Computed values

compound  space group  case  measured  method  remark  γ_surf [J/m²]
tetragonal CaHf4Zn5  P4/mmm  (101) face, 13.0 Å thick film  -  PBEsol  -  1.8
orthorhombic CaMnOS  Cmc21  (100) face, 3.7 Å thick film  -  r2SCAN+rVV10  not the ground state; doubtful: it includes the strain energy of another functional's geometry  0.9
rhombohedral AgAu2Ca4Pd  R-3m  (11-20) face, 7.6 Å thick film  -  HSE06  doubtful: it includes the strain energy of another functional's geometry  0.6
CuSbSe  Pnma  (010) surface, 8.2 Å film  -  PBEsol  -  0.4
Pb2SnSTe2  P3m1  (11-20) surface, 4.4 Å film  -  HSE06  -  0.1
orthorhombic Cu5Pt6Sb  Immm  (001) face, 5.9 Å thick film  -  PET-OMat-S (machine-learned potential)  -  1.9
Pt5B2  C2/c  (001) surface, 11.4 Å film  -  r2SCAN+SOC  doubtful: it includes the strain energy of another functional's geometry  1.7
monoclinic Br2ClRb  Cm  (010) face, 10.2 Å thick film  -  PBEsol  -  0.1
rhombohedral AlAs3In4N2  R3m  (11-20) face, 7.8 Å thick film  -  HSE06  doubtful: it includes the strain energy of another functional's geometry  0.4
hexagonal Co3Mn  P-6m2  (11-20) face, 3.7 Å thick film  -  r2SCAN  -  2.0
orthorhombic HfPV2  Cmcm  (100) face, 5.0 Å thick film  -  HSE06  doubtful: it includes the strain energy of another functional's geometry  2.9
rhombohedral NiPdSrZn  R3m  (11-20) face, 8.5 Å thick film  -  MACE-MPA-0 (machine-learned potential)  -  0.9
Y6Bi5Te  C2/m  (010) surface, 19.8 Å film  -  HSE06  doubtful: it includes the strain energy of another functional's geometry  1.1
orthorhombic IrPTe  Pmn21  (010) face, 9.8 Å thick film  -  TM  -  1.5
tetragonal FeGaMn  I4mm  (110) face, 9.2 Å thick film  -  PET-OMat-S (machine-learned potential)  -  1.8
BaAu2GeTe4  I222  (010) surface, 15.9 Å film  -  PBEsol+D3(BJ)  doubtful: it includes the strain energy of another functional's geometry  0.5
LiSnBr3  P21/m  (010) surface, 6.5 Å film  -  MS2  doubtful: it includes the strain energy of another functional's geometry  0.2
orthorhombic cobalt diselenide  Pnnm  (010) face, 17.2 Å thick film  -  PBEsol  -  0.5
monoclinic AuPt4Sn  P21/m  (001) face, 13.8 Å thick film  -  r2SCAN+SOC  doubtful: it includes the strain energy of another functional's geometry  1.1
orthorhombic BaPtZn3  Cmc21  (110) face, 8.1 Å thick film  -  r2SCAN+D3(BJ)-ATM  -  0.9
monoclinic Bi2F8Fe  C2/m  (001) face, 8.8 Å thick film  -  WC  doubtful: it includes the strain energy of another functional's geometry  0.6
rhombohedral NaSe2Sm  R-3m  (11-20) face, 6.3 Å thick film  -  PBEsol  -  0.7
orthorhombic Cu2S2SeSi  Imm2  (010) face, 22.0 Å thick film  -  r2SCAN  -  0.4
Sr2Mg6Zn3  P-62m  (10-10) surface, 14.7 Å film  -  r2SCAN+D3(BJ)-ATM  doubtful: it includes the strain energy of another functional's geometry  0.8
hexagonal cobalt  P6/mmm  (0001) face, 4.0 Å thick film  Co (phase not stated): mean surface energy = 2.282 J/m² (high temperature, printed temperature unit doubtful)  optPBE-vdW  -  2.7
Fr2TaCl6  Fm-3m  (111) surface, 12.0 Å film  -  r2SCAN  -  0.1
orthorhombic NbO4V  Pbcn  (010) face, 5.7 Å thick film  -  PBEsol  -  1.0
tetragonal Ta2W3  P4/mmm  (110) face, 9.0 Å thick film  -  EAM (force field)  -  2.3
hexagonal Pt3Sn  P63/mmc  (0001) face, 4.6 Å thick film  -  HSE12s  doubtful: it includes the strain energy of another functional's geometry  1.3
Hf6CN2  P-31m  (11-20) surface, 11.1 Å film  -  HISS  doubtful: it includes the strain energy of another functional's geometry  2.8
rhombohedral Al3As2InP2  R3m  (11-20) face, 4.0 Å thick film  -  HSE06  -  0.6
monoclinic Br2ClInSr  P21/m  (010) face, 9.4 Å thick film  -  HSE12+SOC  doubtful: it includes the strain energy of another functional's geometry  0.2